Formula & System & Theory & Remark & Result \\
\hline
the reaction SiBrCH3* → CH3* + SiBr* on Si-terminated tetragonal MoSi2(112) & - & rev-vdW-DF2 & not checked against measurements; the surface itself rearranges & reaction energy with each species adsorbed separately -0.13 eV \\
glassy HfO$_2$ & one Ar atom, min.-energy site, 1 cell, d(center–nearest atom) = 1.68 Å in pristine glass, min. contact d(Ar···O) = 2.62 Å & rev-vdW-DF2 on r2SCAN+rVV10 geometries & not checked against measurements; a learned potential made the glass; bonds of the glass change & energy of solution from the gas phase (negative if energetically favourable) 1.72 eV \\
elemental silicon-I & N$_{\mathrm{Si}}$–N$_{\mathrm{Si}}$, charge 0, atom: N with 3 Si at 1.83 Å, part of the defect & PBEsol ΔSCF on r2SCAN geometries & such values missed their lab check; one k-point can split like atoms by about 0.3 eV & N 1s core-level binding energy shift relative to substitutional N on the Si site in charge state -1 0.57 eV \\
clean ruthenium (0001) surface & bis(ethylcyclopentadienyl)ruthenium adsorbed on a full inhibitor layer of CF3COOH (bound by CF3COOH → C2O2F3* + ½ H2; 6.3 per nm²), less one molecule per cell,, cell footprint 1.57 nm² & transition-state theory on r2SCAN+rVV10 & not checked against measurements; the inhibitors move aside, over an unknown barrier; with estimated vibrations & Arrhenius parameter E$_a$ of molecular desorption at 250 °C 0.83 eV; log10(ν$_{des}$ / s⁻¹) for desorption of the intact molecule at 250 °C 18.2; 150 °C rate constant for desorption as the intact molecule, as log10(k/s⁻¹) 8.3; 250 °C rate constant for desorption as the intact molecule, as log10(k/s⁻¹) 10.2; 350 °C rate constant for desorption as the intact molecule, as log10(k/s⁻¹) 11.5 \\
the aqueous cleavage of the Ge-H bond of GeH(GeH3)2-H (a cluster model of germanium) by water (helped by ethylenediamine) & 3 further explicit waters, etchant at 1 mol/L, associative path & ωB97M-V/C-PCM//B3LYP-D4 & this method missed its lab check; in ωB97M-V/SMD it lies below a neighboring minimum, so is no barrier from that side & relative Gibbs energy of the third transition state (hydrogen transfer, 25 °C, separated reactants = 0) 147.0 kJ/mol \\
clean tungsten (110) surface & reaction HfCp(NMe2)3 → Hf(C5H5)(NMe2)2* + NMe2* (HfCp(NMe2)3 = (cyclopentadienyl)tris(dimethylamido)hafnium) at a full inhibitor layer of pyrrole (bound by pyrrole → C4H4N* + ½ H2; 4.7 per nm²), less one molecule per cell,, cell footprint 1.48 nm² & optB88-vdW//r2SCAN+rVV10 & not checked against measurements; from a constrained structure, not a true saddle; the inhibitors move aside, over an unknown barrier & apparent barrier (transition state vs. separated reactants) 1.29 eV; activation barrier from the adsorbed state 2.61 eV; transition-state destabilization by the inhibitor (positive if raised), inhibited minus uninhibited surface at their respective best sites 3.52 eV \\
H_i near the m-ZrO$_2$(001)/a-SiO$_2$ interface & 6.3 Å from interface 1 in a-SiO$_2$, bonded to 1 O for q = +1 and to 1 Si for q = -1 & DFT-HSE06 & one site in one model; a metastable level; its depth differs with its charge; this method missed its lab check; includes rebonding & vertical -1→0 transition level above the VBM of monoclinic ZrO$_2$ 0.74 eV; E$_{rel}$ (q: -1 → 0, after the vertical transition) 2.59 eV; 1D configuration coordinate offset ΔQ, charge states 0/-1 8.1 amu^½ Å \\
reaction Ti(N(CH3)2)2Cl2* → Ti(N(CH3)2)Cl2* + N(CH3)2* on Si-terminated C54-TiSi2(111) precovered with 17.6 Si per nm² & 1.36 nm² of surface per periodic cell & rev-vdW-DF2 & this method missed its lab check on clean surfaces' barriers; the layer has a lower arrangement that the search missed; the saddle has no imaginary mode on a rigid slab; counts from the reactant's rearranged layer; the search may have missed a lower arrangement of the layer; DFT didn't follow the whole path & energy of the activated complex relative to the reactant in the gas phase -0.74 eV \\
an O vacancy in amorphous In-Ga-Zn oxide (In:Ga:Zn = 1:4:1) & Fermi level at the conduction band minimum, against ½O2 & HSE06 (relaxed in HSE06) & a learned potential made the glass; not checked against measurements & standard deviation over samples of the lowest formation energy plus long-range migration barrier, charge +2 0.31 eV \\
o-Hf$_{0.5}$Zr$_{0.5}$O$_2$ layer with TiN(111) contacts on both sides and a surplus of 5.6 O atoms per nm² & Hf atom (bonded to 6 O at 2.07 to 2.48 Å and 1 C at 2.12 Å; bonded to the added C; 2.8 Å into the orthorhombic Hf0.5Zr0.5O2 from the electrode's outer plane that the polarization points towards) at C on O's site (1.4 Å outside the electrode's outer plane that the polarization points towards) in a stack & LAK ΔSCF on r2SCAN geometries & atoms' shifts narrowly missed their lab check; one small model of the interface; the oxide has a head-to-head domain wall; without the defect, a final state screened by an electron from the metal, up to 1 eV under the poorly screened one; a final state screened by an electron from the metal, up to 1 eV under the poorly screened one; the frozen core made Hf's shifts 21% too large in test molecules & Hf 4f binding energy shift with respect to the same atom without the defect -0.79 eV \\
an isolated pair of neutral Nb and In atoms & lowest electronic state found, head-on collision, by centre-of-mass energy & scalar-relativistic PBE0 & not checked against measurements & r$_{min}$ at 1 eV 2.132 Å; r$_{min}$ at 3 eV 2.010 Å; r$_{min}$ at 10 eV 1.776 Å; r$_{min}$ at 30 eV 1.505 Å; r$_{min}$ at 100 eV 1.199 Å; r$_{min}$ at 300 eV 0.936 Å \\
amorphous In-Ga-Zn oxide (In:Ga:Zn = 1:1:2) & metal with a share of the trapped electrons at an O vacancy (charge 0) & LAK on r2SCAN geometries & such values missed their lab check; a learned potential made the glass; some sites may ionize in a larger cell; most sites include a lasting rearrangement of the glass & average absolute value of e²qQ/h (C_Q) for ⁶⁷Zn at 5 such sites occupied by zinc 22.3 MHz; ⁶⁷Zn C_Q magnitude (min of 5 Zn sites) 9.2 MHz; maximum magnitude of the ⁶⁷Zn quadrupolar coupling constant C_Q over 5 sites where that atom is Zn 40.1 MHz; 1σ spread in the magnitude of C_Q(⁶⁷Zn) across 5 Zn sites 15.3 MHz \\
non-crystalline InGaZnO$_4$ & O atom (neighbours Ga at 1.83 Å (which has 4 O), Zn at 1.97 Å (5 O), Ga at 2.00 Å (4 O); 2.43 Å from the defect) at interstitial H (charge -1; as H on metal; nearest metals Ga at 1.6 Å, Ga at 2.6 Å, In at 2.7 Å, Zn at 2.9 Å and Ga at 3.0 Å) & r2SCAN ΔSCF & not checked against measurements; a learned potential made the glass; usually not the lowest form at this charge; without the cell's charged background, about 0.2 eV higher per unit of positive charge & O 1s binding energy relative to the average for oxygen in the defect-free film -0.60 eV \\
isolated Ir atom on suspended single-layer h-BN containing a hexavacancy whose 6 edge atoms are each passivated by one H & as adsorbed, periodic sheet model with 72 atoms & HSE06+rVV10 on r2SCAN+rVV10 geometries & - & ε$_{HOMO}$ relative to E$_{vac}$ on the atom's side -4.96 eV; lowest unoccupied level relative to vacuum on the atom side -3.32 eV \\
rock salt Al0.67Sc0.33N with Ga on 50% of the cation sites & stress-free, one quasi-random Ga24Sc16Al8N48 cell & DFT-PBEsol & the same calculation in HSE06 missed its lab check & calculated band gap (counting any defect levels) 1.75 eV \\
two-atom system of uncharged Li and Pb in free space & lowest of the calculated electronic states & scalar-relativistic r2SCAN & - & highest occupied orbital eigenvalue ε$_H$ at 0.4 Å -5.51 eV; highest occupied orbital eigenvalue ε$_H$ at 0.45 Å -5.49 eV; highest occupied orbital eigenvalue ε$_H$ at 0.5 Å -5.51 eV; highest occupied orbital eigenvalue ε$_H$ at 0.6 Å -5.48 eV; highest occupied orbital eigenvalue ε$_H$ at 0.7 Å -5.23 eV; highest occupied orbital eigenvalue ε$_H$ at 0.8 Å -4.88 eV \\
bare (0001) face of beta-Si$_3$N$_4$ & N atom (in C4H11NSi; bonded to 2 C and Si, and to Si of the surface) of reacted SiMe3(NMe2) (split into C4H11NSi (on N and Si), H (on N) and CH3 (on Si)), surface coverage 0.67 nm⁻² & HSE06 ΔSCF on r2SCAN+rVV10 geometries & its lab check passed, but had no case like this; the surface is metastable, as it has a lower form; other products may be lower & N 1s XPS binding energy referred to the vacuum level of the surface before adsorption and calibrated to a single measured peak 406.60 eV; N 1s core-level shift with respect to the substrate line 3.94 eV \\
the gas-phase dissociation SiEt3Cl → SiEt3 + Cl & - & r2SCAN-D4//ωB97X-D3(BJ) & not checked against measurements & bond dissociation energy at 0 K 4.97 eV \\
gas-phase reaction AlMe2(NHEt) → AlHMe2 + HN=CHMe & - & PBE0-D3(BJ) & not checked against measurements & reaction enthalpy ΔH$_r$ at T = 298 K 191.8 kJ/mol; entropy change of the reaction at 298 K and 1 bar 160 J/(mol K) \\
a-SiOC (9 at.% C, H-free, Si$_{42}$C$_{10}$O$_{64}$ supercell) & reaction Si-O + HCl → Si-Cl + H-O of one molecule with one Si-O bond, one typical bond, r = 1.63 Å, θ(Si–O–Si) = 134°, nearest neighbors of attacked Si: 4 O, of leaving O: 2 Si & rev-vdW-DF2 on r2SCAN+rVV10 geometries & barely checked against measurements; the glass is a bond-switching model; probably about 0.2 eV too low, to judge by coupled cluster on molecules; the attacked bond doesn't fully break & ΔE‡ (relative to the separated gas molecule and glass) 1.69 eV; activation energy E$_a$ from the lowest-energy pre-reaction state at the bond 0.67 eV \\
amorphous Ga_2Zn_1O_x & - & HISS & a learned potential made the glass; larger cells give narrower gaps & calculated bandgap with tail states included 4.05 eV \\
the gas-phase dissociative ionization e⁻ + TiBr3 → TiBr2 + Br⁺ + 2 e⁻ & - & r2SCAN-D4//ωB97X-D3(BJ) & not checked against measurements & 0 K thermochemical threshold energy 15.82 eV \\
zincite (zinc monoxide) & Cu$_{\mathrm{Zn}}$–V$_{\mathrm{Zn}}$, charge -2, spin 1/2, about Cs symmetry, nucleus: O with 4 Zn at 1.96 to 1.99 Å, 4.87 Å from the atom with the most spin, mean of 2 alike & r2SCAN on HSE06 geometries & in a test radical the isotropic part was over 25% off the all-electron value & ¹⁷O isotropic hyperfine coupling constant -1.50 MHz; electron–nuclear dipolar coupling constant T for ¹⁷O (A∥ = A$_{iso}$ + 2T) -0.63 MHz \\
T-phase (P42/nmc) ZrO$_2$ (110) film with 6 layers of metal ions and vacuum on both sides & Miller indices referred to a 3.6 × 3.6 × 5.2 Å cell, 2×1 surface cell, clean surfaces, symmetry-constrained & r2SCAN+rVV10 & this method missed its lab check; keeps its phase only while its symmetry is held & Δd_1,2/d$_{bulk}$ (cation layers counted from the surface, average of both surfaces) -3.1 %; Δd_2,3/d$_{bulk}$ (cation layers counted from the surface, average of both surfaces) 2.2 %; Δd_3,4/d$_{bulk}$ (cation layers counted from the surface, average of both surfaces) -0.1 % \\
the gas-phase ligand exchange SiCl(CH3)3 + AlH3 → SiHCl(CH3)2 + AlH2(CH3) & - & r2SCAN-D4//ωB97X-D3(BJ) & not checked against measurements & enthalpy change of the reaction at 298 K 6.4 kJ/mol \\
acid hydrolysis of the Si–C bond in Si(CH$_2$SiH$_3$)(OH)$_2$-CH$_2$SiH$_3$ (a cluster model of SiC or SiCO) by H$_3$O⁺ in aqueous solution & 3 more waters included explicitly, 1 mol dm⁻³ etchant, proceeds directly with no adduct & DLPNO-CCSD(T)/CBS//B3LYP-D4 plus ωB97M-V/SMD solvation & this method missed its lab check; no saddle was found, so a constrained structure stands in for it; probably too high, as the hydronium must stay beside the bond & Gibbs energy of the second transition state relative to the separated reactants (Si-O forms and Si-C breaks, 25 °C) 155.2 kJ/mol \\
one Au atom on suspended single-layer 1T-SnS$_2$ with a closest-spaced pair of V_S, one per face & as adsorbed, periodic sheet model with 46 atoms & HSE06+rVV10 on r2SCAN+rVV10 geometries & - & ε$_{HOMO}$ relative to E$_{vac}$ on the atom's side -5.69 eV; lowest unoccupied level relative to vacuum on the atom side -5.12 eV \\
reaction between adsorbed Rh(CH$_3$CH(CH$_2$)CH$_3$)(PF$_3$)$_2$ and adsorbed atomic hydrogen giving adsorbed Rh(PF$_3$)$_2$ and CH$_3$CH(CH$_3$)CH$_3$ on the (110) surface of RhAl terminated by aluminum and rhodium & - & optB88-vdW//rev-vdW-DF2 & this method puts whole depositions too far uphill & reaction energy with each species adsorbed separately -0.92 eV \\
amorphous gallium-zinc oxide (1:1 Ga:Zn) & Zn atom (bonded to 4 O at 1.88 to 2.01 Å), pristine structure from quench run 2 & HSE06 on r2SCAN geometries & such values missed their lab check; a learned potential made the glass & nuclear quadrupole coupling constant C_Q of ⁶⁷Zn -20.2 MHz \\
pre-reaction complex of the gas-phase oxidative addition RhCl(PF3) + HI → RhHClI(PF3) & on the triplet surface & ωB97M-V//ωB97X-D3(BJ) & not checked against measurements & ΔH_298 with respect to the isolated reactants -49.7 kJ/mol \\
Cl atom elimination from GeFCl upon gas-phase electron capture to leave the GeF⁻ anion & - & CCSD(T)//ωB97X-D3(BJ) & not checked against measurements & 0 K thermochemical threshold energy 3.22 eV \\
the gas-phase dissociative ionization e⁻ + AsO2Br → AsOBr + O⁺ + 2 e⁻ & - & PBE0-D3(BJ)//ωB97X-D3(BJ) & not checked against measurements & 0 K thermochemical threshold energy 16.63 eV \\